{"compound": "ScZr4Se8", "space_group": "R-3m", "system": "neutral Se vacancy (3-fold site), 26-atom cell, from the pure elements", "method": "PET-OMAD-S (machine-learned potential)", "formation energy [eV]": 3.35}
{"compound": "Ca2LuO6Sb", "space_group": "R-3", "system": "neutral O vacancy (V_O), 40-atom supercell, referenced to the pure elements", "method": "r2SCAN+D3(BJ)-ATM", "formation energy [eV]": 4.53}
{"compound": "In3AlAs3Sb", "space_group": "Pmm2", "system": "neutral Al-on-Sb antisite, 32-atom cell, from the pure elements", "method": "optB86b-vdW", "remark": "doubtful: it includes the strain energy of another functional's geometry", "formation energy [eV]": 2.06}
{"compound": "NbTa3W8", "space_group": "P3m1", "system": "neutral Ta vacancy (V_Ta) (next to 1 Nb and 7 W), 36-atom supercell, referenced to the pure elements", "method": "GAM", "remark": "doubtful: it includes the strain energy of another functional's geometry", "formation energy [eV]": 5.88}
{"compound": "AsGe2La6Te3", "space_group": "P-1", "system": "neutral La vacancy (V_La) (next to 1 As, 2 Ge and 3 Te), 36-atom supercell, referenced to the pure elements", "method": "HSE06", "remark": "doubtful: it includes the strain energy of another functional's geometry", "formation energy [eV]": 4.78}
{"compound": "AlAsIn2P2", "space_group": "Cm", "system": "neutral In-on-Al antisite (In_Al), 36-atom supercell, referenced to the pure elements", "method": "r²SCAN", "formation energy [eV]": 0.69}
{"compound": "InAl5P3As3", "space_group": "P3m1", "system": "neutral P vacancy (site 2 of 3), 36-atom cell, from the pure elements", "method": "PET-OMat-S (machine-learned potential)", "formation energy [eV]": 1.69}
{"compound": "AuGe3Sr2", "space_group": "Fmmm", "system": "neutral Au vacancy (V_Au), 24-atom supercell, referenced to the pure elements", "method": "r2SCAN+SOC", "remark": "doubtful: it includes the strain energy of another functional's geometry", "formation energy [eV]": 1.39}